Simulation summary

Compound, Space group, Case, Functional, Average volume per atom [Å^3/atom]
Fe₇InN₂, Fm3̄m, -, PET-OMat-S (machine-learned potential), 11.3
NpH₃, P3̄m1, (0001) in-plane biaxial strain of +3.6%, PBEsol, 9.8